First-principles data

Rh<sub>2</sub>Te<sub>3</sub>O<sub>9</sub> (Pnma)
functional: DFT (r2SCAN)
computed band gap: 0.9 eV

NaCoTiO4 (P-1)
functional: hybrid DFT (HSE06)
computed band gap: 4.0 eV

Ta<sub>32</sub>BeSr<sub>7</sub>O<sub>88</sub> (P3)
functional: hybrid DFT (HSE06)
computed band gap: 5.0 eV

Sn<sub>4</sub>ZnPt<sub>5</sub>Pd<sub>4</sub>Sc<sub>5</sub> (I-4)
functional: DFT (LDA)
computed band gap: 0.0 eV